First-principles data

1,2,4-triazole adsorbed on a-Si3N4 with 4.3 NH2/nm² and 4.3 NH/nm² (1.16 nm² of surface per supercell) was studied in transition-state theory on r²SCAN+rVV10 (remark: not checked against measurements; one patch of a glass that a learned potential made; the slab has a lower form), where its activation energy of non-dissociative desorption at 250 °C (Arrhenius) equals 0.98 eV, its log10 of the prefactor of molecular desorption in s⁻¹ at 250 °C equals 17.2, its log10 of the molecular desorption rate constant in s⁻¹ at 150 °C equals 5.4, its log10 of the molecular desorption rate constant in s⁻¹ at 250 °C equals 7.7, its log10 of the molecular desorption rate constant in s⁻¹ at 350 °C equals 9.2 and its log10 of the molecular desorption rate constant in s⁻¹ at 450 °C equals 10.3.

Tricarbonyl(2,3-dimethylbutadiene)ruthenium adsorbed on a full inhibitor layer of butylphosphonic acid (bound by BuPO3H2 + OH* → PC4H10O3* + H2O; 3.4 per nm²), less one molecule per cell, on non-crystalline SiO2 with 4.1 surface OH groups per square nanometer (1.45 nm² of surface per supercell) was studied in transition-state theory on HSE06-D3(BJ)//r²SCAN+rVV10 (remark: not checked against measurements; one patch of a glass that a learned potential made; the slab has a lower form; with estimated vibrations), where its activation energy of non-dissociative desorption at 250 °C (Arrhenius) equals 0.73 eV, its log10 of the molecular desorption rate constant in s⁻¹ at 150 °C equals 9.7, its log10 of the molecular desorption rate constant in s⁻¹ at 250 °C equals 11.4 and its log10 of the molecular desorption rate constant in s⁻¹ at 350 °C equals 12.5.